Crystal  Symmetry  Method  Remark  Result
Pd2Si in contact with ZnS(001)  -  r2SCAN with HSE06 band edges  this method failed a lab check: a barrier's change between two contacts on one III–V crystal; this method failed a lab check: a barrier's change between two nitrides or other such compounds on Si or Ge  ΦBn 1.83 eV; ΦBp 1.53 eV
Ru in contact with Si(111)  -  r²SCAN  -  interface energy E_int -0.343 J/m²
interface of Ge with SiGe (21.875% Ge), (001) orientation, at the in-plane lattice constant of Si0.5Ge0.5  -  HSE06 + spin-orbit coupling  -  conduction band offset (Si0.78125Ge0.21875 relative to Ge) -0.496 eV; valence band offset (Ge relative to Si0.78125Ge0.21875) 0.685 eV; computed Eg(Ge) 0.681 eV; computed Eg(Si0.78125Ge0.21875) 0.870 eV
interface of InGaAs (37.5% In) with InAlP (68.75% In), (001) orientation, at the in-plane lattice constant of In0.25Ga0.75As  -  HSE06 + spin-orbit coupling  -  conduction band offset (In0.6875Al0.3125P relative to In0.375Ga0.625As) 0.666 eV; valence band offset (In0.375Ga0.625As relative to In0.6875Al0.3125P) 0.654 eV; computed Eg(In0.375Ga0.625As) 0.770 eV; computed Eg(In0.6875Al0.3125P) 2.09 eV
Bi2Mg4O9  R-3c  r²SCAN  -  ΔHf -1.84 eV/atom
KMgF3(100)/La2O2Te(101) heterostructure, fit 2  -  r2SCAN+rVV10 with HSE06 band edges  -  valence band offset (KMgF3 relative to La2O2Te) -5.52 eV; conduction band offset (KMgF3 relative to La2O2Te) 1.66 eV
Cu3Al(100) deposited on BP(110)  -  r2SCAN+rVV10  this method failed a lab check: work of separation  work of separation 2.25 J/m²
ZrN(100) deposited on V2AlC(0001)  -  r2SCAN+rVV10  -  work of separation 2.80 J/m²; shortest film–substrate distance 2.07 Å; contact potential difference Φ(ZrN) − Φ(V2AlC) -2.68 eV
Sr-terminated SrZrO3(101) (orthorhombic perovskite type)–Ce(001) interface  -  r2SCAN+rVV10  this method failed a lab check: a work of adhesion's change between two substrates  work of separation 1.16 J/m²; work of adhesion (capped at twice the metal surface energy) 1.16 J/m²; Young's contact angle 102 deg
Fm-3m LiCl(100) on R-3m Sr3P2O8(01-12)  -  r2SCAN+rVV10 with HSE06 band edges  -  valence band offset (LiCl relative to Sr3P2O8) -0.118 eV; conduction band offset (LiCl relative to Sr3P2O8) 0.241 eV
RuAs2(010)/Ca3WO6(001) heterostructure  -  r2SCAN+rVV10 with HSE06 band edges  -  valence band offset (RuAs2 relative to Ca3WO6) 2.46 eV; conduction band offset (RuAs2 relative to Ca3WO6) -1.17 eV
ZnGa2O4(110) deposited on Cu2O(110)  -  r2SCAN+rVV10  -  work of separation 1.15 J/m²; shortest film–substrate distance 1.88 Å; interface dipole potential 0.0133 eV
Al0.125Ga0.875As0.5625Sb0.4375/In0.4375Al0.1875Ga0.375As on InP(001)  -  HSE06 + spin-orbit coupling  -  conduction band offset (In0.4375Al0.1875Ga0.375As relative to Al0.125Ga0.875As0.5625Sb0.4375) -0.320 eV; valence band offset (Al0.125Ga0.875As0.5625Sb0.4375 relative to In0.4375Al0.1875Ga0.375As) 0.395 eV; computed Eg(Al0.125Ga0.875As0.5625Sb0.4375) 0.843 eV; computed Eg(In0.4375Al0.1875Ga0.375As) 0.918 eV
LuTc2SiC  Cmcm  r²SCAN  -  shear modulus 81 GPa; E 212 GPa
W2ReC3  P-6m2  r²SCAN  -  mass of Ni taken up in step 1 relative to initial sample mass 3.3 %
Al(100)/monoclinic BiVO4(010)  -  r2SCAN+rVV10 with HSE06 band edges  this method failed a lab check: a barrier's change between two metals on one substrate  ΦBn 0.215 eV; ΦBp 2.92 eV